Calculated properties

HF2⁻-induced splitting of Ti(OH)3-OTi(OH)3 (TiO2 model cluster) at its Ti–O bond under aqueous conditions, 4 additional explicit water molecules, 1 M etchant, pathway in which the metal first binds the incoming group
functional: ωB97M-V/SMD//B3LYP-D4
remark: this method missed its lab check; includes the metal's uptake of water; the metal may hold too few waters; forms with a further bridge, which can be much lower, were left out
ΔG(separated reactants → product complex) at 25 °C: -26.8 kJ/mol